Computed values

Q: What does vdW-DF-C09 give for Cr_Pt (site 2 of 3) in Pt3SSe5 (space group No. 156) (site fraction 1/12)?
A: The density of states within about 0.4 eV of the Fermi level is 0.220 states/eV per atom, the spin polarisation near the Fermi level is 3.15 %, the net spin moment of the cell is 2.913 μB and the largest spin moment on one atom is 3.010 μB.

Q: What does revPBE+D3(BJ) give for neutral V_Cs in Cs2Rb (space group No. 69) (27-atom supercell, Rb-rich conditions) (remark: doubtful: it includes the strain energy of another functional's geometry)?
A: The defect formation energy is 0.35 eV.

Task: estimate the PBEsol+D3 result for an isolated sheet of hexagonal gallium telluride (1-layer).
Answer: cleavage energy 0.32 J/m²

Task: estimate the GGA-PBEsol result for the CoPd(100) surface (space group No. 59) (6.6-Å-thick slab).
Answer: density of states within about 0.2 eV of the Fermi level 1.124 states/eV per atom, spin polarisation near the Fermi level -69.53 % and largest spin moment on one atom 2.042 μB

Task: estimate the r²SCAN result for Ge_Ga (site 1 of 2) in Ga2InP3 (space group No. 156) (site fraction 1/8).
Answer: lattice constant a 3.990 Å, lattice constant c 9.682 Å, mean distance from the doped site to its 4 nearest neighbours 2.431 Å and change in volume per atom 1.171 %

Q: What does rSCAN give for the (100) surface of ZrO2 (space group Pca21) (7.9 Å film) (remark: doubtful: a label or description may not fit the structure that was computed)?
A: The electron affinity is 3.68 eV.
In the lab, ZrO2 (phase not stated) shows an electron affinity of 2.5 eV.

Task: estimate the GGA-PBEsol result for a neutral O vacancy in BaTaSbO6 (space group P312) (27-atom cell, from the pure elements).
Answer: defect formation energy 3.48 eV

Task: estimate the PW91 result for the rutile titanium dioxide(110) surface (13.0-Å-thick slab).
Answer: calculated band gap 2.13 eV
As measured, bulk TiO2 (rutile, P42/mnm) has a band gap of 3.0 eV (direct).

Task: estimate the GGA-PBEsol result for a (110)-oriented surface of cesium hexafluoronickelate(IV) (space group No. 225) (6.2-Å-thick slab).
Answer: surface energy 0.16 J/m²

Q: What does PW91+SOC give for the (110) surface of rock-salt LaAs (space group Fm-3m) (10.9 Å film)?
A: The density of states within about 0.2 eV of the Fermi level is 0.357 states/eV per atom.

Q: What does revTPSS give for α-quartz germanium dioxide?
A: The calculated smallest direct gap is 3.720 eV.
Experimentally, GeO2 (P3121) has a band gap of 6.6 eV (hexagonal, quartz type).

Task: estimate the PET-OMat-S (machine-learned potential) result for neutral V_S in galena (lead sulfide) (space group No. 225) (54-atom supercell, S-rich conditions).
Answer: defect formation energy 2.22 eV